Computed values

| compound | symmetry | system | method | remark | result |
|---|---|---|---|---|---|
| Gd2O7Sn2 | Fd-3m | +5.4% shear deformation between [110] and [001] | SevenNet-l3i5 (machine-learned potential) | - | E(ε) − E(0) 9.669 meV/atom; stress in shear 4.249 GPa |
| GaRuU | P-62m | +2.25% [0001] uniaxial strain | PET-OMat-S (machine-learned potential) | - | E(ε) − E(0) 3.540 meV/atom; uniaxial tensile stress (negative in compression) 2.768 GPa |
| AuBiPb | P3m1 | under biaxial strain of +2% in the (0001) plane | PBEsol | doubtful | E(ε) − E(0) 1.786 meV/atom |
| AgBC4N4 | P-43m | -0.8% biaxial strain in the (001) plane | LDA | - | E(ε) − E(0) 0.046 meV/atom; average in-plane stress (σxx + σyy)/2 (tensile > 0) -0.055 GPa |
| Cu2ZnGeSTe3 | Cm | -2.4% biaxial strain in the (001) plane | MACE-MPA-0 (machine-learned potential) | - | E(ε) − E(0) 5.304 meV/atom; average in-plane stress (σxx + σyy)/2 (tensile > 0) -1.368 GPa |
| C6H6N4O2 | P-1 | +3% equibiaxial strain in (001), other strain components zero | rVV10 | - | E(ε) − E(0) 2.551 meV/atom; average in-plane stress (σxx + σyy)/2 (tensile > 0) 1.340 GPa |
| K3TeO3F3 | R3 | +3% biaxial strain in the (0001) plane | r2SCAN | - | E(ε) − E(0) 5.947 meV/atom; average in-plane stress (σxx + σyy)/2 (tensile > 0) 2.060 GPa |
| InNZr2 MAX phase | - | +1% [0001] uniaxial strain | CHGNet 0.3.0 (machine-learned potential) | - | E(ε) − E(0) 0.363 meV/atom; uniaxial tensile stress (negative in compression) 0.616 GPa |
| AlAs6BGa4 | P3m1 | under biaxial strain of -2% in the (11-20) plane | GFN1-xTB (tight binding) | - | E(ε) − E(0) 6.860 meV/atom; average in-plane stress (σxx + σyy)/2 (tensile > 0) -2.563 GPa |
| C3N4Ti5Zr2 | R3m | under biaxial strain of +1.2% in the (0001) plane | GFN1-xTB (tight binding) | doubtful: the run may have ended in a false, metastable or unconverged electronic or spin state | E(ε) − E(0) -80.77 meV/atom |
| CNVZr | R3m | -0.5% [0001] uniaxial strain | SevenNet-l3i5 (machine-learned potential) | - | E(ε) − E(0) 0.298 meV/atom; uniaxial tensile stress (negative in compression) -1.805 GPa |
| RbSc5Te8 | C2/m | +1% [100] uniaxial strain | r2SCAN | - | E(ε) − E(0) 0.418 meV/atom; uniaxial tensile stress (negative in compression) 0.455 GPa |
| 2H-AsGa | - | +1.8% shear deformation between [0001] and [1-100] | GFN1-xTB (tight binding) | - | E(ε) − E(0) 0.565 meV/atom; stress in shear 0.428 GPa |
| C3Ge2Si2Sn | P1 | under biaxial strain of +1.2% in the (001) plane | N12 | - | E(ε) − E(0) 2.969 meV/atom; average in-plane stress (σxx + σyy)/2 (tensile > 0) 2.926 GPa |
| CdTe2Zn | Pna2_1 | -2.4% [001] uniaxial strain | bond-order (force field) | - | E(ε) − E(0) 3.771 meV/atom; uniaxial tensile stress (negative in compression) -1.638 GPa |
| CHf3N2Zr | R3m | +3% [11-20] uniaxial strain | PET-OMAD-S (machine-learned potential) | - | E(ε) − E(0) 10.79 meV/atom; uniaxial tensile stress (negative in compression) 8.400 GPa |
| S2Se4TiZr2 | P3m1 | under biaxial strain of +2% in the (0001) plane | r2SCAN+D3(BJ)-ATM | - | E(ε) − E(0) 8.160 meV/atom; average in-plane stress (σxx + σyy)/2 (tensile > 0) 2.735 GPa |
| Ga4AlInN6 | R3 | +1% biaxial strain in the (11-20) plane | r2SCAN | - | E(ε) − E(0) 2.586 meV/atom; average in-plane stress (σxx + σyy)/2 (tensile > 0) 3.633 GPa |
| RbPrS2 | R-3m | +1.5% biaxial strain in the (0001) plane | PBEsol | doubtful: the cell may not be fully relaxed | E(ε) − E(0) 3.474 meV/atom; average in-plane stress (σxx + σyy)/2 (tensile > 0) 1.310 GPa |
| N5TiV2Zr2 | R3m | -1.5% [0001] uniaxial strain | PET-OMat-S (machine-learned potential) | - | E(ε) − E(0) 2.251 meV/atom; uniaxial tensile stress (negative in compression) -4.651 GPa |
| AuEu | Cmcm | under biaxial strain of +1.6% in the (001) plane | PET-OMat-S (machine-learned potential) | - | E(ε) − E(0) 2.201 meV/atom; average in-plane stress (σxx + σyy)/2 (tensile > 0) 0.815 GPa |
| O6ScY3 | R-3 | under biaxial strain of +1.5% in the (10-10) plane | PET-OMAD-S (machine-learned potential) | - | E(ε) − E(0) 4.932 meV/atom; average in-plane stress (σxx + σyy)/2 (tensile > 0) 3.766 GPa |
| Hf4N4Zr | I4/m | under biaxial strain of -1% in the (001) plane | r2SCAN | - | E(ε) − E(0) 3.285 meV/atom; average in-plane stress (σxx + σyy)/2 (tensile > 0) -3.648 GPa |
| In7Pb5 | Pmm2 | +1.5% biaxial strain in the (001) plane | HSE06 | doubtful | E(ε) − E(0) 1.546 meV/atom |
| Co3Ni | P6_3/mmc | -0.8% [1-100] uniaxial strain | MEAM (force field) | - | E(ε) − E(0) 0.607 meV/atom; uniaxial tensile stress (negative in compression) -2.214 GPa |
| β-tridymite SiO2 | P63/mmc | +1.2% shear strain between [1-100] and [0001] | Vashishta (force field) | - | E(ε) − E(0) 0.154 meV/atom; stress in shear 0.250 GPa |
| AgCo7 | Fmm2 | under biaxial strain of +3% in the (001) plane | EAM (force field) | - | E(ε) − E(0) 14.79 meV/atom; average in-plane stress (σxx + σyy)/2 (tensile > 0) 6.304 GPa |
| Al2FeLa3O9 | Cmmm | +0.8% [010] uniaxial strain | PET-OMat-S (machine-learned potential) | - | E(ε) − E(0) 0.613 meV/atom; uniaxial tensile stress (negative in compression) 2.176 GPa |
| Ca2Cu2O2S2Zn | I4/mmm | under biaxial strain of +1.5% in the (100) plane | SevenNet-l3i5+D3(BJ) (machine-learned potential) | - | E(ε) − E(0) 3.275 meV/atom; average in-plane stress (σxx + σyy)/2 (tensile > 0) 2.399 GPa |
| AlSTe | P2_1/c | +3% shear deformation between [010] and [001] | PBEsol | - | E(ε) − E(0) 5.916 meV/atom; stress in shear 2.555 GPa |
| sphalerite TeZn | - | +3.6% shear deformation between [110] and [001] | Stillinger-Weber (force field) | - | E(ε) − E(0) 2.648 meV/atom; stress in shear 0.842 GPa |
| Ba3NiO4 | R-3c | under biaxial strain of -0.5% in the (0001) plane | rigid-ion Morse (force field) | - | E(ε) − E(0) 0.397 meV/atom; average in-plane stress (σxx + σyy)/2 (tensile > 0) -0.676 GPa |